Within LAK, WAl in P4/nmm is found to have a calculated band gap of 0.0 eV.
Within TASK, ScInN2 in Pmm2 is found to have a calculated band gap of 2.3 eV.
HfRuCoZn in F-43m (lattice fixed to that of HfRuCoAl) was studied in HSEsol, where its calculated band gap equals 0.0 eV.
Within HISS, RbBeCl3 in Cmc21 (+2.4% [001] uniaxial strain) is found to have a calculated band gap of 7.4 eV.
Within DD-RSH-CAM, Be3ZnSe4 in P-43m (at 7.5 GPa) is found to have a calculated band gap of 3.8 eV.
Within ωB97X, Mg2Cd2HgTe5 in Imm2 ((100) in-plane biaxial strain of -1.6%) (remark: doubtful: the k-mesh, or the interpolation on it, may be too coarse) is found to have a calculated band gap of 6.1 eV.
Within HSEsol, zinc-blende SiC (+1.5% biaxial strain in (110), no Poisson relaxation) is found to have a calculated band gap of 2.1 eV. In the lab, unstrained SiC (3C, F-43m) shows a band gap of 2.36 eV (300 K).
Within DFT-HSE06, Ca2InGaAs2 in P4mm (at 3 GPa) is found to have a calculated band gap of 0.0 eV.
Cu3AsS4 in P-43m (uniaxial strain ∥ [110]: +2%, transverse dimensions constant) was studied in DFT-PBEsol, where its calculated band gap equals 0.0 eV. Measurements on unstrained Cu3AsS4 (enargite, Pmn21) find a band gap of 1.3 eV.
V2Rh in Fd-3m was studied in DFT-HSE06, where its calculated band gap equals 0.0 eV.
Within DFT-r2SCAN, InB3Sb2As2 in Amm2 (-4.5% biaxial strain in (001), no Poisson relaxation) is found to have a calculated band gap of 0.0 eV.
Within DFT-HSE06, Ti2NbV3N6 in R3 is found to have a calculated band gap of 0.0 eV.
Ag2SrSnCl6 in R3 was studied in DFT-r2SCAN, where its calculated band gap equals 3.4 eV.
Pt2NiAl3 in R3m (+1% biaxial strain in the (11-20) plane, other dimensions held) was studied in DFT-HSE06, where its calculated band gap equals 0.0 eV.
MgCd3STe3 in R3m was studied in TM, where its calculated band gap equals 0.7 eV.
Within DFT-HSE06, α-Sn in Fd-3m (-0.5% biaxial strain in the (110) plane) is found to have a calculated band gap of 0.0 eV. In experiments on unstrained Sn (α, Fd-3m), the band gap is 0.0 eV (0 K).